| Compound | Theory | Remark | Shortest bond from adsorbate I to surface Ru [Å] | I-H bond length within the adsorbate [Å] |
|---|---|---|---|---|
| HI adsorbed on Ru(0001) | rev-vdW-DF2 | some starts fell apart, so it may be short-lived | 2.68 | 1.68 |